{"formula": "Mg2Rh5GeB2", "sg": "P4/mbm", "case": "r2SCAN structure", "xc": "r2SCAN + Boltzmann transport with a constant mean free path", "remark": "not checked against measurements", "orbital contribution to the transverse MR ratio (3-axis avg., B·λ = 100 T·nm) [%]": 4.8, "orbital contribution to the transverse MR ratio (3-axis avg., B·λ = 1000 T·nm) [%]": 91, "orbital LMR at B × MFP = 100 T nm (mean of three axes) [%]": 2.3, "orbital LMR at B × MFP = 1000 T nm (mean of three axes) [%]": 40}
{"formula": "CaHg₃", "sg": "P6₃/mmc, hexagonal", "case": "geometry optimized at the r²SCAN level", "xc": "PBEsol + Boltzmann transport with a constant mean free path", "remark": "not checked against measurements", "orbital contribution to the transverse MR ratio (3-axis avg., B·λ = 100 T·nm) [%]": 4.7, "orbital contribution to the transverse MR ratio (3-axis avg., B·λ = 1000 T·nm) [%]": 79, "orbital LMR at B × MFP = 100 T nm (mean of three axes) [%]": 2.6, "orbital LMR at B × MFP = 1000 T nm (mean of three axes) [%]": 38}
{"formula": "Hf₄CuP", "sg": "P4/mcc, tetragonal", "case": "geometry optimized at the r²SCAN level", "xc": "r2SCAN with spin–orbit coupling + Boltzmann transport with a constant mean free path", "remark": "not checked against measurements", "orbital contribution to the transverse MR ratio (3-axis avg., B·λ = 100 T·nm) [%]": 4.7, "orbital contribution to the transverse MR ratio (3-axis avg., B·λ = 1000 T·nm) [%]": 100, "orbital LMR at B × MFP = 100 T nm (mean of three axes) [%]": 2.0, "orbital LMR at B × MFP = 1000 T nm (mean of three axes) [%]": 26}
{"formula": "ScAg4", "sg": "I4/m", "case": "r2SCAN structure", "xc": "PBEsol + Boltzmann transport with a constant mean free path", "remark": "not checked against measurements", "orbital contribution to the transverse MR ratio (3-axis avg., B·λ = 100 T·nm) [%]": 1.2, "orbital contribution to the transverse MR ratio (3-axis avg., B·λ = 1000 T·nm) [%]": 31, "orbital LMR at B × MFP = 100 T nm (mean of three axes) [%]": 0.73, "orbital LMR at B × MFP = 1000 T nm (mean of three axes) [%]": 15}
{"formula": "LiLaBi₂", "sg": "P4/nmm, tetragonal", "case": "geometry optimized at the r²SCAN level", "xc": "r2SCAN + Boltzmann transport with a constant mean free path", "remark": "not checked against measurements; without dispersion, so weakly bound layers or chains may lie too far apart", "orbital contribution to the transverse MR ratio (3-axis avg., B·λ = 100 T·nm) [%]": 3.1, "orbital contribution to the transverse MR ratio (3-axis avg., B·λ = 1000 T·nm) [%]": 72, "orbital LMR at B × MFP = 100 T nm (mean of three axes) [%]": 1.8, "orbital LMR at B × MFP = 1000 T nm (mean of three axes) [%]": 25}
{"formula": "yttrium sesquicarbide", "sg": "I-43d, cubic", "case": "geometry optimized at the r²SCAN level", "xc": "LAK + Boltzmann transport with a constant mean free path", "remark": "not checked against measurements", "orbital contribution to the transverse MR ratio (3-axis avg., B·λ = 100 T·nm) [%]": 3.4, "orbital contribution to the transverse MR ratio (3-axis avg., B·λ = 1000 T·nm) [%]": 110, "orbital LMR at B × MFP = 100 T nm (mean of three axes) [%]": 0.83, "orbital LMR at B × MFP = 1000 T nm (mean of three axes) [%]": 9.2}
{"formula": "TiOsP", "sg": "P-62m, hexagonal", "case": "geometry optimized at the r²SCAN level", "xc": "PBEsol + Boltzmann transport with a constant mean free path", "remark": "not checked against measurements", "orbital contribution to the transverse MR ratio (3-axis avg., B·λ = 100 T·nm) [%]": 2.2, "orbital contribution to the transverse MR ratio (3-axis avg., B·λ = 1000 T·nm) [%]": 58, "orbital LMR at B × MFP = 100 T nm (mean of three axes) [%]": 1.1, "orbital LMR at B × MFP = 1000 T nm (mean of three axes) [%]": 27}
{"formula": "Mn5Si3-type pentatitanium trisilicide", "case": "geometry optimized at the r²SCAN level", "xc": "r2SCAN + Boltzmann transport with a constant mean free path", "remark": "not checked against measurements", "orbital contribution to the transverse MR ratio (3-axis avg., B·λ = 100 T·nm) [%]": 1.0, "orbital contribution to the transverse MR ratio (3-axis avg., B·λ = 1000 T·nm) [%]": 29, "orbital LMR at B × MFP = 100 T nm (mean of three axes) [%]": 0.33, "orbital LMR at B × MFP = 1000 T nm (mean of three axes) [%]": 7.8}